Computed values

The neutral Te_S defect in WHfS₂Te₂ (P6̄m2) (24-atom cell) was studied in rev-vdW-DF2, where its electronic density of states near the Fermi level (within about 0.4 eV) equals 0.458 states/eV per atom.
Within SCAN, Hf3C2N (Immm) is found to have an electronic density of states near the Fermi level (within about 0.4 eV) of 0.168 states/eV per atom.
Within revTPSS, the Mn_Fe defect in silver iron oxide (AgFeO₂) (R3̄m) (25% Mn) is found to have an electronic density of states near the Fermi level (within about 0.4 eV) of 0.480 states/eV per atom, a spin polarization P close to the Fermi level of -79.79 %, a cell spin magnetic moment of 5.132 μ_B and a maximum site-projected spin moment of 2.591 μ_B.
Within GGA-PBEsol, the Sn_Si defect in CaF2-type nickel disilicide (1 in 16) is found to have an electronic density of states near the Fermi level (within about 0.4 eV) of 0.303 states/eV per atom.